Calculated properties

According to r2SCAN, ScNi₃Cu₂ [#160] (slab: large) (remark: −0.48 eV on another face) has an adsorption energy of H less that of N by r2SCAN of 0.13 eV.